First-principles data

ZnCuRu2Y4 in R-3m was studied in r2SCAN, where its principal EFG component Vzz at the Cu site equals 0.18 ×10²¹ V/m², its Cu quadrupolar asymmetry parameter ηQ equals 0.00, its modulus of the copper nuclear quadrupole coupling e²Qq/h equals 0.943 MHz, its Cu NQR frequency ν_NQR (highest line) equals 0.472 MHz, its principal EFG component Vzz at the Zn site equals -0.20 ×10²¹ V/m² and its Zn quadrupolar asymmetry parameter ηQ equals 0.00.
CaAuGa in P-6m2 was studied in r2SCAN, where its principal EFG component Vzz at the Ca site equals -0.51 ×10²¹ V/m², its Ca quadrupolar asymmetry parameter ηQ equals 0.00, its modulus of the calcium nuclear quadrupole coupling e²Qq/h equals 0.507 MHz, its Ca NQR frequency ν_NQR (highest line) equals 0.109 MHz, its principal EFG component Vzz at the Ga site equals 11.7 ×10²¹ V/m² and its Ga quadrupolar asymmetry parameter ηQ equals 0.00.
Within r2SCAN, Ca2Au2InAl3 in Cm is found to have a principal EFG component Vzz at the In site of -4.65 ×10²¹ V/m², an In quadrupolar asymmetry parameter ηQ of 0.60, a modulus of the indium nuclear quadrupole coupling e²Qq/h of 86.7 MHz and an In NQR frequency ν_NQR (highest line) of 14.0 MHz.
FeMnSrP2 in I-4m2 was studied in r2SCAN, where its principal EFG component Vzz at the Sr site equals -2.07 ×10²¹ V/m², its Sr quadrupolar asymmetry parameter ηQ equals 0.00, its modulus of the strontium nuclear quadrupole coupling e²Qq/h equals 15.2 MHz, its Sr NQR frequency ν_NQR (highest line) equals 2.54 MHz, its principal EFG component Vzz at the Mn site equals 3.56 ×10²¹ V/m² and its Mn quadrupolar asymmetry parameter ηQ equals 0.00.